Simulation summary

When GaBP2 [R3m] is calculated with DFT (LDA), the bulk modulus is 116 GPa. We ran SevenNet-0 (machine-learned potential) on monoclinic ordered CuMnAs₀.₅Sb₀.₅ [P2₁/m, no. 11] and found that its bulk modulus is 54 GPa. When trigonal ordered Cd₀.₅Hg₀.₅S₀.₅Te₀.₅ [P3m1, no. 156] is calculated with SevenNet-0+D3(BJ) (machine-learned potential), the bulk modulus is 43 GPa. When trigonal ordered Cd₀.₅Hg₀.₅S₀.₅Se₀.₅ [P3m1, no. 156] is calculated with PET-OMat-S (machine-learned potential), the bulk modulus is 47 GPa.